According to DFT (r2SCAN), cubic Pb1 Se4 Sr3 (Pm3̄m) has a r2SCAN electronic dielectric constant of 7.26. At the DFT (r2SCAN) level, monoclinic Ca4 S5 Sn1 (C2/m) shows a r2SCAN electronic dielectric constant of 5.71. According to DFT (r2SCAN), perovskite CaSnO₃ has a r2SCAN electronic dielectric constant of 3.92. According to DFT (r2SCAN), ZnTa2O6 (P42/mnm) has a r2SCAN electronic dielectric constant of 5.10. According to DFT (r2SCAN), RuTeSe (Pbca) has a r2SCAN electronic dielectric constant of 17.04. According to DFT (r2SCAN), rhombohedral Hf1 Mg2 O6 Ti1 (R3) has a r2SCAN electronic dielectric constant of 4.07. According to DFT (r2SCAN), tetragonal O2 Sr1 (I4/mmm) has a r2SCAN electronic dielectric constant of 3.10. According to DFT (r2SCAN), CoAlO3 (R-3) has a r2SCAN electronic dielectric constant of 5.53.